First-principles data

When a surface Si atom (bonded to 3 Si, and to Cl of the adsorbate; 0.2 Å above the adsorbate-free surface's top heavy atom) beside reacted SiMe3Cl (split into C3H9Si (on Si) and Cl (on Si)) on clean Si(111)-(2×2) adatom–rest-atom surface (adsorbed at a surface density of 0.65 × 10¹⁴ per cm²) is calculated with r2SCAN+rVV10 (remark: the real surface's full reconstruction is left out; other products may be lower), the Si-Si bond length (min) is 2.45 angstrom, the Si-Si bond length (max) is 2.46 angstrom and the Si–Cl bond length to the adsorbate is 2.08 angstrom.